Calculated properties

HCl-adsorbed anatase TiO2(101) (5.2 HCl/nm², initially bare), removal of one surface atom as H2O(g), simulation cell with a 1.16 nm² cross-section parallel to the surface / RPBE//r2SCAN+rVV10 (remark: not checked against measurements; an upper bound) / removal energy of the most easily removed site found, with surface species providing any ligands: 0.74 eV
cluster of 6 Co atoms on Pt(111), not reacted with the substrate / RPBE (remark: the same calculation in r2SCAN+rVV10 missed its lab check) / energy of the heaped or upright form less the flat-lying form: 0.51 eV
a-InGaZnO4 obtained at a quenching rate of 3 K ps⁻¹, Ga atom (neighbours O at 1.83, 1.86 and 1.86 Å; H at 1.61 Å; nearest metal Zn at 2.85 Å; 1.61 Å from the defect) at an O vacancy holding one H (charge -1; as H on metal; the missing O was bonded to 1 Ga and 2 Zn; nearest metals Ga at 1.8 Å, Zn at 2.0 Å, Zn at 2.7 Å, Ga at 3.0 Å and Ga at 3.3 Å) / DFT-r2SCAN (remark: such values missed their lab check; a learned potential made the glass; metals trap two of the electrons, and in HSE06 such forms are almost never as stable as charge +1; includes a lasting rearrangement of the glass) / gallium-71 quadrupolar coupling C_Q: 12.2 MHz / quadrupolar asymmetry parameter η_Q: 0.19
amorphous SiOCN (hydrogen content 11 at.%, cell composition Si40O40N18C10H14), one CO2 molecule, at one cell's bottleneck, in a ring of 8 Si, 1 C, 1 N and 6 O atoms, centred 1.93 Å from the nearest atom of the undisturbed glass, closest contact O to O 2.40 Å / transition-state theory on r2SCAN+rVV10 (remark: not checked against measurements; the glass is a bond-switching model; may hold only below about 10^3 Pa; for the intact gas, which may also react with the glass; uncertain by an order of magnitude or more; a real film may be far more permeable) / log10 of that cell's dilute-gas permeability in mol/(m s Pa) at 25 °C: -45.6
elementary step Al(acac)(CH3CH(CH2)CH3)2* → Al(acac)(CH3CH(CH2)CH3)* + CH3CH(CH2)CH3* over NiAl(110) with mixed Al/Ni termination, acac: acetylacetonate / harmonic transition-state theory on rev-vdW-DF2 (remark: this method missed its lab check on barriers) / 200 °C forward rate constant, log10(k/s⁻¹): 6.2 / 300 °C forward rate constant, log10(k/s⁻¹): 7.5 / 400 °C forward rate constant, log10(k/s⁻¹): 8.4 / common logarithm of the rate constant of the back reaction in s⁻¹ per site, at 300 °C and unit coverages: 2.4 / reactive sticking coefficient at 300 °C (log10): -3.4
gas-phase dissociative electron attachment e⁻ + Hf(CH2Ph)Cl3 → HfCl3 + CH2Ph⁻ / r2SCAN-D4//ωB97X-D3(BJ) (remark: not checked against measurements) / minimum energy thermochemically required for the reaction at 0 K: 2.01 eV
Ru(OH)* + H* → Ru* + H2O* on Ru(10-11) / harmonic transition-state theory on RPBE//rev-vdW-DF2 (remark: the saddle is only one stage's, and another may be higher; DFT didn't follow the whole path) / log10 of the forward rate coefficient in s⁻¹ per surface site at 200 °C, for unit coverages of the reactants: -3.2 / log10 of the forward rate coefficient in s⁻¹ per surface site at 300 °C, for unit coverages of the reactants: -0.4 / log10 of the forward rate coefficient in s⁻¹ per surface site at 400 °C, for unit coverages of the reactants: 1.5 / common logarithm of the rate constant of the back reaction in s⁻¹ per site, at 300 °C and unit coverages: 9.3
clean monoclinic WO3(001), ordered monolayer of the thiol C11H24OS (R-SH → RS* + H*, R = 11-hydroxyundecyl, H* on a surface anion), 3.69 molecules per square nanometre, with 2 in the computational cell / optB88-vdW on rev-vdW-DF2 geometries (remark: not checked against measurements; protons moved, so the layer isn't quite the equation's product) / reaction energy per molecule relative to the uncoated surface and gas-phase molecules (negative = favorable): -2.39 eV
reaction AlH3(N(CH3)3)* → AlH3* + N(CH3)3* on Al-terminated RuAl(100) precovered with 1.9 tmm per nm², 1.07 nm² cell, tmm: trimethylenemethane / optB88-vdW//rev-vdW-DF2 (remark: the same calculation in rev-vdW-DF2 missed its lab check on clean surfaces' barriers; no saddle was found on the path) / maximum energy along the proposed reaction path, relative to the adsorbed reactant: 0.92 eV / highest energy on the proposed pathway, relative to the vapour-phase reactant: -1.25 eV / change in peak energy of the proposed reaction pathway from the clean surface, both referenced to the gas phase: 0.08 eV
amorphous In-Ga-Zn-O (In:Ga:Zn = 1:3:2), Ga atom (neighbours O at 1.84, 1.85 and 1.88 Å; H at 1.54 Å; nearest metal Ga at 3.02 Å; 1.54 Å from the defect) at interstitial H (charge -1; as H on metal; nearest metals Ga at 1.5 Å, Zn at 2.5 Å, In at 2.5 Å, Ga at 3.0 Å and Zn at 3.4 Å) / HSE06 on r2SCAN geometries (remark: such values missed their lab check; a learned potential made the glass; usually not the lowest form at this charge) / gallium-71 quadrupolar coupling C_Q: -23.6 MHz / quadrupolar asymmetry parameter η_Q: 0.53
bare TiN(100), reaction [C2H6N]* + Mo(PhEt)2 → [C2H6N]Mo(PhEt)* + PhEt (Mo(PhEt)2 = bis(ethylbenzene)molybdenum) at a full inhibitor layer of bis(dimethylamino)dimethylsilane (bound by SiMe2(NMe2)2 → SiC4H12N* + C2H6N*; 1.1 per nm²), 1.78 nm² cell / r2SCAN+rVV10 (remark: not checked against measurements; a structure isn't fully relaxed) / ΔE_r for non-interacting reactants going to non-interacting products: -0.37 eV
an N vacancy near the interface of Si3N4 on the polar faces of Al0.25Ga0.75N, 1.8 Å into the amorphous Si3N4 from interface 2, the N face, (000-1), of Al0.25Ga0.75N against Si3N4, at a site bonded to 3 Si / DFT-HSE06 (remark: one site in one model; a metastable level; the carrier is trapped on other atoms nearby; this method missed its lab check) / defect transition level (0/-1) above E_V of Al0.25Ga0.75N: 1.79 eV / E_CBM(Al0.25Ga0.75N) − ε(0/-1): 1.93 eV / E_t − E_v (0/-1), a-Si3N4: 1.23 eV / thermodynamic transition level (0/-1), energy below the conduction band minimum of amorphous Si3N4: 3.21 eV